Calculated properties

1. extra Al atom in organosilicate glass (SiCOH) with CH2 as a quarter of its bridges, charge +3 e, most stable site in each amorphous cell, cell-averaged: r2SCAN (remark: the glass is a bond-switching model) Bader effective charge of Al, positive for electron loss 2.60 e, N↑ − N↓ 0 μB
2. an isolated pair of neutral Ne and As atoms, lowest electronic state found, relative to the separate atoms: scalar-relativistic MP2 (remark: not checked against measurements) interatomic potential at 2.8 Å 0.140 eV, interatomic potential at 3 Å 0.067 eV, interatomic potential at 3.25 Å 0.023 eV
3. gas-phase dissociative ionization e⁻ + c-C5H10 → C5H9⁺ (SMILES [CH]1CCCC1) + H + 2 e⁻, parent molecule: cyclopentane: CCSD(T)//ωB97X-D3(BJ) thermodynamic energy threshold E_thr at 0 K 11.26 eV
4. Al(CH2CHCH2)(CH3)2 on the Al/Ir-terminated (110) surface of IrAl: detailed balance with unit sticking on r2SCAN+rVV10//rev-vdW-DF2 (remark: the same calculation in rev-vdW-DF2 missed its lab check on binding energies; some starts fell apart, so it may be short-lived) log10(k_d/s⁻¹) for desorption at 200 °C -13.8, log10(k_d/s⁻¹) for desorption at 300 °C -7.9, log10(k_d/s⁻¹) for desorption at 400 °C -3.8
5. CHOH(ads) → CH(ads) + OH(ads) on NiSi2(111) with Si termination: harmonic transition-state theory on optB88-vdW//rev-vdW-DF2 (remark: the same calculation in rev-vdW-DF2 missed its lab check on barriers) log10(k_1/s⁻¹), forward step, T = 200 °C 6.2, log10(k_1/s⁻¹), forward step, T = 300 °C 7.3, log10(k_1/s⁻¹), forward step, T = 400 °C 8.1, 300 °C reverse rate constant per site at unit coverages, log10(k/s⁻¹) -4.9
6. ZrSiO4 (amorphous), reaction Zr-O + H2O → Zr-OH + H-O of one molecule with one Zr-O bond, lowest-lying among such bonds considered: r2SCAN on r2SCAN+rVV10 geometries (remark: the same calculation in r2SCAN+rVV10 missed its lab check on reaction energies; a learned potential made the glass; the search is unsure in glasses with a metal; the attacked bond doesn't fully break) Δ_rE relative to the infinitely separated molecule and glass, negative if exoergic -1.30 eV
7. Al substituting for one Ir atom at a depth of 1.8 Å in Ir(100): r2SCAN+rVV10 on rescaled rev-vdW-DF2 geometries (remark: the same calculation in rev-vdW-DF2 missed its lab check on pure metals; the real surface reconstructs, unlike this one) E_sub (Al replacing Ir, solid Al and Ir as references) -1.69 eV, segregation energy relative to the equivalent site 3.8 Å below the surface (negative if this site is favored) -0.25 eV
8. amorphous indium gallium zinc oxide with an atomic ratio of In:Ga:Zn = 1:1:4, O atom (bonded to 2 Ga and 1 Zn; 3.03 Å from the defect) at an O vacancy (charge +2; the missing O was bonded to 2 Ga and 1 Zn; nearest metals Zn at 2.6 Å, Ga at 3.0 Å, Zn at 3.1 Å, Ga at 3.1 Å and In at 3.1 Å): HSE06 on r2SCAN geometries (remark: such values missed their lab check; a learned potential made the glass; includes a lasting rearrangement of the glass) ¹⁷O NMR quadrupolar coupling parameter C_Q 5.72 MHz
9. amorphous Si3N4 film surface with NH2 and NH site densities of 4.3 and 4.3 nm⁻², respectively, (cyclopentadienyl)tris(dimethylamido)hafnium adsorbed on a full inhibitor layer of benzotriazole (bound by benzotriazole + NH2* → C6H4N3* + NH3; 3.4 per nm²), less one molecule per cell,, surface cell area 1.16 nm²: transition-state theory on ωB97M-V//r2SCAN+rVV10 (remark: not checked against measurements; one patch of a glass that a learned potential made; the slab has a lower form; with estimated vibrations) Arrhenius activation energy E_a,des for desorption of the intact molecule, T = 250 °C 1.09 eV, base-10 logarithm of the rate constant for desorption of the intact molecule in s⁻¹ at 150 °C 6.1, base-10 logarithm of the rate constant for desorption of the intact molecule in s⁻¹ at 250 °C 8.6, base-10 logarithm of the rate constant for desorption of the intact molecule in s⁻¹ at 350 °C 10.2
10. amorphous ZrO2/amorphous Al2O3 heterostructure, O atom (bonded to 2 Al at 1.81 to 1.88 Å and 1 Zr at 2.22 Å; 4.4 Å from the defect's centre; 1.5 Å into the amorphous Al2O3 from the interface) at an O vacancy (charge +2; 0.6 Å into the amorphous ZrO2 from the interface) in a stack: r2SCAN ΔSCF on HSE06 geometries (remark: atoms' shifts narrowly missed their lab check; one small model of the interface; includes a wider rearrangement of the stack; includes this model's interface dipole) ΔE_B(O 1s) referenced to the average line position inside the a-ZrO2 layer without the defect 1.70 eV
11. free pair of neutral nickel and iodine atoms, lowest state identified, spin-unrestricted SCF: scalar-relativistic r2SCAN expectation value of S² at a separation of 2.2 Å 0.78
12. amorphous SiO2 with 4.1 OH per 100 Å² of surface, (cyclopentadienyl)tris(dimethylamido)hafnium adsorbed on a full inhibitor layer of trimethoxy(propyl)silane (bound by Si(nPr)(OMe)3 + H* → SiC5H13O2* + CH4O; 2.8 per nm²), surface cell area 1.45 nm²: transition-state theory on r2SCAN+rVV10 (remark: not checked against measurements; one patch of a glass that a learned potential made; the slab has a lower form; with estimated vibrations) base-10 logarithm of the rate constant for desorption of the intact molecule in s⁻¹ at 150 °C 12.2
13. an isolated pair of neutral Mn and Rb atoms, lowest electronic state found, head-on collision, by centre-of-mass energy: scalar-relativistic ωB97M-V (remark: not checked against measurements) distance of closest approach at 1000 eV 0.574 Å, distance of closest approach at 3000 eV 0.3964 Å
14. Si-doped monoclinic Hf0.5Zr0.5O2 (P21/c) with 6.25% of cation sites substituted, polar-phase (001) in-plane lattice, ε_∥ = -3%, this phase in its lowest-energy epitaxial orientation, single quasirandom Hf15Zr15Si2O64 supercell: r2SCAN+rVV10 (remark: not checked against measurements; the monoclinic phase is strongly distorted) relative energy with respect to the ferroelectric Pca2_1 film -29.0 meV per formula unit
15. threefold-coordinated N with a dangling bond (bonded to two Si and one Al) near Si3N4/Al0.25Ga0.75N interfaces on polar Al0.25Ga0.75N faces, 1.2 Å into the amorphous Si3N4 from interface 1, the metal face, (0001), of Al0.25Ga0.75N against Si3N4, total charge 0, reaction: N-H + H′2 → N-H′ + HH′: RPBE (remark: one path at one site in one model; an end point may not be fully relaxed; more than one step, with one saddle converged; not checked against measurements) transition-state energy E_TS referenced to the isolated neutral passivated dangling bond and H2(g) 2.79 eV
16. amorphous HfO2 with 6.7 OH per 100 Å² of surface, reaction O-H* + HfCp(NMe2)3 → O-Hf(C5H5)(NMe2)2* + HNMe2 (HfCp(NMe2)3 = (cyclopentadienyl)tris(dimethylamido)hafnium) at a full inhibitor layer of aniline (bound by aniline + OH* → C6H6N* + H2O; 4.2 per nm²), less one molecule per cell,, surface cell area 1.19 nm²: r2SCAN+rVV10 (remark: not checked against measurements; a surface atom is drawn up, over an unknown barrier; an unconfirmed saddle; one patch of a glass that a learned potential made) transition-state level, with the zero of energy at the separated reactants 0.74 eV, activation energy from the adsorbed state 1.55 eV, inhibitor-induced shift in transition-state energy (inhibited minus uninhibited surface, each at its best site) 2.47 eV